Computed values

compound, symmetry, case, method, remark, electron effective mass [mₑ]
TiSnS4, P-3m1, +2.4% isotropic strain within the (0001) plane, TPSS, doubtful: the gap is so narrow that the bands may be inverted, 0.77